First-principles data

Within LAK on r²SCAN geometries, Zn₂SnO₄ (P₄₁₂₂) with 6.25% of the Sn atoms replaced by Ta (7.7×10²⁰ cm⁻³) (neutral dopants in a periodic supercell, undoped r2SCAN lattice parameters, without SOC) (remark: not checked against measurements) is found to have a Fermi level relative to the conduction band minimum in the rigid-band model of the undoped host with the same number of electrons of 0.945 eV and a rigid-band density of states at the Fermi level of the undoped host at the same electron concentration of 1.5e+21 per eV per cm³. A C-for-As substitution (C_As) in cubic BAs in F4̄3m, No. 216 (charge -1, Td symmetry, local vibrational mode: the 2nd highest of 4, mostly of atoms other than the defect's C, 3-fold degenerate, in a phonon gap) was studied in r²SCAN, where its squared amplitude of the normalized mass-weighted eigenvector on a B atom 1.73 Å from the defect C, largest of 4 such values equals 0.19, its fraction of the mode's kinetic energy on a B atom 1.73 Å from the defect's C atom (2nd largest fraction among 4 such atoms) equals 0.16, its kinetic energy fraction of the mode localised on the 3rd largest contributor of the 4 B neighbours at 1.73 Å from the defect C equals 0.16 and its mode KE fraction on one B at 1.73 Å from defect C (4th highest of 4 values) equals 0.15.